Computed values

At the transition-state theory on optB88-vdW//r2SCAN+rVV10 level, MoO2Cl2 adsorbed on a full inhibitor layer of pivalic acid (bound by tBuCOOH + OH* → C5H9O2* + H2O; 2.8 per nm²), less one molecule per cell, on a-SiO2 with a surface OH coverage of 4.1 per nm² (10 Pa gas pressure, 1.45 nm² cell) (remark: not checked against measurements; one patch of a glass that a learned potential made; the slab has a lower form; with estimated vibrations) shows a log10 θeq of the intact molecule at 400 °C, neglecting reactions of -8.6.
At the transition-state theory on HSE06-D3(BJ)//r2SCAN+rVV10 level, tetrakis(tert-butoxo)hafnium adsorbed on a full inhibitor layer of acetic acid (bound by AcOH + OH* → C2H3O2* + H2O; 6.7 per nm²), less one molecule per cell, on a-HfO2 with a surface OH coverage of 6.7 per nm² (10 Pa gas pressure, 1.19 nm² cell) (remark: not checked against measurements; crowded by its periodic images; one patch of a glass that a learned potential made; with estimated vibrations) shows a log10 θeq of the intact molecule at 250 °C, neglecting reactions of -8.0.
At the transition-state theory on r2SCAN+rVV10 level, MoOCl4 adsorbed on a full inhibitor layer of aniline (bound by aniline + OH* → C6H6N* + H2O; 4.5 per nm²), less one molecule per cell, on amorphous Al2O3 with 7.2 OH per nm² (1.11 nm² cell, gas at 10 Pa) (remark: not checked against measurements; one patch of a glass that a learned potential made; the slab has a lower form; with estimated vibrations) shows a log10 θeq of the intact molecule at 400 °C, neglecting reactions of -4.4.
According to transition-state theory on rev-vdW-DF2//r2SCAN+rVV10, MoO2Cl2 adsorbed on a full inhibitor layer of trimethylamine (bound by NMe3 → C3H8N* + ½ H2; 3.3 per nm²), less one molecule per cell, on clean Mo(110) (10 Pa gas pressure, 1.54 nm² cell) (remark: not checked against measurements; a better pose may have been missed; its electronic state is in doubt; with estimated vibrations) has a log10 θeq of the intact molecule at 400 °C, neglecting reactions of 0.0.
At the transition-state theory on rev-vdW-DF2//r2SCAN+rVV10 level, tricarbonyl(2,3-dimethylbutadiene)ruthenium adsorbed on a full inhibitor layer of 3-hexyne (bound by hexyne → C6H9* + ½ H2; 3.2 per nm²) on clean Ru(0001) (10 Pa gas pressure, 1.57 nm² cell) (remark: not checked against measurements; with estimated vibrations) shows a log10 θeq of the intact molecule at 250 °C, neglecting reactions of -11.8.
According to transition-state theory on rev-vdW-DF2//r2SCAN+rVV10, HfCl4 adsorbed on a full inhibitor layer of trichloro(propyl)silane (bound by Si(nPr)Cl3 + H* → SiC3H7Cl2* + HCl; 2.6 per nm²) on amorphous Si3N4, surface groups: 4.3 NH2/nm² + 4.3 NH/nm² (10 Pa gas pressure, 1.16 nm² cell) (remark: not checked against measurements; one patch of a glass that a learned potential made; the slab has a lower form; with estimated vibrations) has a log10 θeq of the intact molecule at 250 °C, neglecting reactions of -9.4.
According to transition-state theory on optB88-vdW//r2SCAN+rVV10, trichloro(cyclopentadienyl)hafnium adsorbed on a full inhibitor layer of (dimethylamino)trimethylsilane (bound by SiMe3(NMe2) → SiC5H14N* + ½ H2; 2.0 per nm²), less one molecule per cell, on clean W(110) (10 Pa gas pressure, 1.48 nm² cell) (remark: not checked against measurements; with estimated vibrations) has a log10 θeq of the intact molecule at 250 °C, neglecting reactions of 0.0.
According to transition-state theory on optB88-vdW//r2SCAN+rVV10, bis(ethylcyclopentadienyl)ruthenium adsorbed on a full inhibitor layer of aniline (bound by aniline → C6H6N* + ½ H2; 4.5 per nm²), less one molecule per cell, on bare TiN(100) surface (10 Pa gas pressure, 1.78 nm² cell) (remark: not checked against measurements; its electronic state is in doubt; with estimated vibrations) has a log10 θeq of the intact molecule at 250 °C, neglecting reactions of -5.0.